Computed values

Calculations on the initial uptake of bis(ethylcyclopentadienyl)ruthenium with no inhibitor on bare Ru(0001) versus β-Si3N4(0001) with 6.0 Si-H and 6.0 NH per nm² (precursor partial pressure 10 Pa) with transition-state theory on r2SCAN+rVV10 (no better than guessing on published processes) (remark: this method missed its lab check on sticking probabilities; first steps on ideal surfaces, not a film's selectivity; this approach missed its lab check on selectivity; uptake on Ru(0001) may be too high) yield a log10 of the uptake rate on Ru(0001) over that on H-terminated Si3N4 (150 °C) of 28.5, a log10 of the uptake rate on Ru(0001) over that on H-terminated Si3N4 (250 °C) of 24.0 and a log10 of the uptake rate on Ru(0001) over that on H-terminated Si3N4 (350 °C) of 20.9.